* α-cristobalite SiO2(101) at a hydroxyl coverage of 4.9 nm⁻² (one OH per silanol Si), reaction O-Sn(OMe)3* + H2O → O-Sn(OH)(OMe)2* + MeOH (co-reactant's ligand exchange; following O-H* + Sn(OMe)4 → O-Sn(OMe)3* + MeOH; the grafted Sn is bonded to one O and one OH of the surface), simulation cell of area 1.63 nm²: transition-state theory on HSE06-D3(BJ)//r2SCAN+rVV10 (remark: r2SCAN+rVV10 missed its lab check on barriers; the products lie above the transition state) log10 surface reaction rate constant (s⁻¹, from the adsorbed state, 100 °C) 8.1, log10 surface reaction rate constant (s⁻¹, from the adsorbed state, 200 °C) 9.2, log10 surface reaction rate constant (s⁻¹, from the adsorbed state, 300 °C) 9.9, log10 surface reaction rate constant (s⁻¹, from the adsorbed state, 400 °C) 10.4
* hydroxylated α-Al2O3(0001) surface (15.3 bridging OH nm⁻²), reaction O-H* + (O)2AlEt* → (O)3Al* + C2H6 (later ligand exchange; following O-H* + AlEt3 → O-AlEt2* + C2H6 and then O-H* + O-AlEt2* → (O)2AlEt* + C2H6; the grafted Al is bonded to two O and one OH of the surface), surface supercell of 1.37 nm²: transition-state theory on r2SCAN+rVV10 (remark: this method missed its lab check on barriers) log k (base 10, s⁻¹), 100 °C 0.1, log k (base 10, s⁻¹), 200 °C 2.8, log k (base 10, s⁻¹), 300 °C 4.5, log k (base 10, s⁻¹), 400 °C 5.8
* β-phase Si3N4 (0001) surface functionalized with NH2 at 6.0 groups/nm² and NH at 6.0 groups/nm², etch step (*N)2(*NH)SiCl + HF(g) + H2O(g) → (*N)2(*NH)SiF + HCl(g) + H2O(g) (HF replacing Cl, with H2O as the proton's relay), in-plane cell area of 1.50 nm²: transition-state theory on HSE06-D3(BJ)//r2SCAN+rVV10 with a CCSD(T) cluster correction (remark: r2SCAN+rVV10 missed its lab check on barriers; a higher saddle may lie on the way) log10 of the elementary-step rate constant in s⁻¹ from the adsorbed state at T = 25 °C -24.2, log10 of the elementary-step rate constant in s⁻¹ from the adsorbed state at T = 250 °C -7.8, log10 of the elementary-step rate constant in s⁻¹ from the adsorbed state at T = 600 °C 0.9
* adatom-reconstructed clean Si(111)-2×2, reaction GeH3SiH3(g) → GeH2SiH3* + H* (dissociative adsorption; GeH2SiH3 goes to the Si adatom and H to the Si rest atom) at an adatom and the nearest rest atom (bare Si and bare Si), surface supercell of 1.54 nm²: transition-state theory on rev-vdW-DF2//r2SCAN+rVV10 (remark: r2SCAN+rVV10 missed its lab check on barriers) log10 k_ads→TS (k in s⁻¹) at 800 °C 11.2, log10 k_ads→TS (k in s⁻¹) at 1000 °C 11.4
* clean (-111) facet of m-HfO2, ligand transfer O* + Hacnac → O-H* + acnac* (acnac = 4-iminopent-2-en-2-olate), which hands acnac to a top Hf atom (originally bonded to 6 O), cell area 1.31 nm²: transition-state theory on RPBE//r2SCAN+rVV10 (remark: not checked against measurements; the barrier may be largely the molecule's release from another site) log10 k_ads→TS (s⁻¹) at 150 °C, adsorbed state as reactant 8.0, log10 k_ads→TS (s⁻¹) at 250 °C, adsorbed state as reactant 8.9, log10 k_ads→TS (s⁻¹) at 350 °C, adsorbed state as reactant 9.5
* Ge(100)(2×1) with two H atoms per dimer (one on each Ge), etch step (*Ge)2(*GeH)GeH + HCl(g) → (*Ge)2GeHCl + *GeH2 (HCl breaking the Ge-Ge dimer bond), in-plane cell area of 1.28 nm²: transition-state theory on r2SCAN+rVV10 (remark: this method missed its lab check on barriers; a lower path may exist) log10 of the elementary-step rate constant in s⁻¹ from the adsorbed state at T = 25 °C -10.4, log10 of the elementary-step rate constant in s⁻¹ from the adsorbed state at T = 250 °C -0.7
* amorphous InGaZnO4 with 6.9 OH per nm², reaction O-H* + SiMe3(NHSiMe3) → O-SiMe3* + SiMe3(NH2) (first ligand exchange), 1.16 nm² cell: transition-state theory on r2SCAN+rVV10 (remark: this method missed its lab check on barriers; one patch of a glass that a learned potential made) log10 surface reaction rate constant (s⁻¹, from the adsorbed state, 100 °C) -4.0, log10 surface reaction rate constant (s⁻¹, from the adsorbed state, 200 °C) -0.6, log10 surface reaction rate constant (s⁻¹, from the adsorbed state, 300 °C) 1.5, log10 surface reaction rate constant (s⁻¹, from the adsorbed state, 400 °C) 3.0
* bare wurtzite ZnO(10-10), reaction BCl3 → BCl2* + Cl* (dissociative adsorption), simulation cell of area 1.34 nm²: transition-state theory on HSE06-D3(BJ)//r2SCAN+rVV10 (remark: r2SCAN+rVV10 missed its lab check on barriers) log10 surface reaction rate constant (s⁻¹, from the adsorbed state, 100 °C) 11.9
* clean rutile SnO2(110) surface, etch step *OH + *OH → *O + H2O(g) (H2O forming from OH and a neighbouring OH; once the site has reacted with 2 HF), in-plane cell area of 1.29 nm²: transition-state theory on HSE06-D3(BJ)//r2SCAN+rVV10 (remark: not checked against measurements; sensitive to the slab's thickness; the initial surface may have a lower form; the products lie above the transition state) log10 of the first-order rate constant (s⁻¹) for crossing the reaction barrier at 25 °C -24.0, log10 of the first-order rate constant (s⁻¹) for crossing the reaction barrier at 250 °C -7.9, log10 of the first-order rate constant (s⁻¹) for crossing the reaction barrier at 600 °C 0.7
* Cl-terminated Si0.5Ge0.5(100)-(2×1) with one Cl per dimer atom, etch step (*Ge)2GeCl2 → the surface without it + GeCl2(g) (GeCl2 leaving; once the site has reacted with 1 HCl), at the Ge that starts bonded to Cl at 2.17, Cl at 2.18, Ge at 2.45 and Ge at 2.46 Å, whose 2.45 Å bond breaks, whose 2.46 Å bond breaks, 1.22 nm² cell: transition-state theory on r2SCAN+rVV10 (remark: this method missed its lab check on barriers; includes the strain of a crowded layer; one random arrangement of the alloy; the products lie above the transition state) log10 of the first-order rate constant (s⁻¹) for crossing the reaction barrier at 25 °C -11.1, log10 of the first-order rate constant (s⁻¹) for crossing the reaction barrier at 250 °C 0.0, log10 of the first-order rate constant (s⁻¹) for crossing the reaction barrier at 600 °C 5.9
* adsorbate-free InP(110), reaction Zn(C2H5)2(g) → ZnC2H5* + C2H5* (dissociative adsorption; ZnC2H5 goes to the P atom and C2H5 to the In atom) at two top atoms that face each other across a trough (bare In and bare P), simulation cell of area 1.47 nm²: transition-state theory on r2SCAN+rVV10 (remark: this method missed its lab check on barriers) log10 surface reaction rate constant (s⁻¹, from the adsorbed state, 400 °C) 11.4, log10 surface reaction rate constant (s⁻¹, from the adsorbed state, 550 °C) 11.8, log10 surface reaction rate constant (s⁻¹, from the adsorbed state, 700 °C) 12.0